DFT results

Compound; Space group; Functional; Remark; E_mix (ref. AuIn2Sn2 and AuIn2Ag2, both Fmm2) [meV per atom]
AuIn2AgSn; #38; DFT (LDA); doubtful: it includes the strain energy of another functional's geometry; 33.98